Y2ScInN4 in P4/mmm, #123; vdW-DF3-opt1; lowest Γ-point phonon frequency excluding acoustic modes (imaginary reported as negative): -157.4 1/cm